Simulation summary

With HSE06, we obtain for KTh₂V₃O₁₂ (C2/c, No. 15) a computed direct band gap of 4.99 eV.